Calculated properties

[r2SCAN+rVV10] tetragonal ordered Cs0.125K0.875Si (P4122): heat of formation = -0.13 eV/atom
[r2SCAN+U] rhombohedral Cu3GeNb3O11 (R-3c): heat of formation = -2.19 eV/atom
[r2SCAN] orthorhombic Cs2MgO2 (Ibam): heat of formation = -1.80 eV/atom
[r2SCAN] triclinic Na22Sb7S31 (P1): heat of formation = -0.89 eV/atom
[r2SCAN+rVV10] monoclinic Rb2BeSiTe2Se2 (C2/c): heat of formation = -0.89 eV/atom
[r2SCAN+rVV10] type-II clathrate Ge: heat of formation = 0.07 eV/atom
[r2SCAN] monoclinic AgCu2O4 (P21): heat of formation = -0.47 eV/atom
[r2SCAN] rhombohedral Sc7Fe6Ga (R-3): heat of formation = -0.04 eV/atom
[HSE06+D3] Cs4NbAsS3 (P1): heat of formation = -1.18 eV/atom
[r2SCANh] monoclinic RbAgGaAlS4 (C2/c): heat of formation = -1.10 eV/atom
[r2SCAN+U] tetragonal Ba3TiO5 (P4/ncc): heat of formation = -3.21 eV/atom
[HSE06+D3] In3AlAs4 (P-43m): heat of formation = -0.34 eV/atom